Simulation summary

When a surface Ga atom (bonded to 3 As, and to N of the adsorbate; 0.4 Å below the adsorbate-free surface's top heavy atom) beside the adsorbed product of the step N2H4 → NHNH2* + H* (N2H4 dissociates at a bond to H) on bare GaAs(110) (coverage 0.74 per nm²) is calculated with r2SCAN ΔSCF on r2SCAN+rVV10 geometries (remark: its lab check passed, but had no case like this; its calibration, in a metal, may not carry over; the product may have lower forms), the BE(Ga 2p3/2) relative to E_vac of the surface prior to adsorption (single-line experimental calibration) is 1122.15 eV. We ran PBEsol ΔSCF on r2SCAN+rVV10 geometries on a surface Ga atom (bonded to 4 N, and to Ga of the adsorbate; 1.1 Å below the adsorbate-free surface's top heavy atom) beside reacted GaMe3 (split into CH3Ga (on Ga and N) and 2 × CH3 (on Ga)) on bare GaN(101̄0) surface (surface coverage 1.01 nm⁻²) (remark: its lab check passed, but had no case like this; its calibration, in a metal, may not carry over; other products may be lower) and found that its BE(Ga 2p3/2) relative to E_vac of the surface prior to adsorption (single-line experimental calibration) is 1121.62 eV.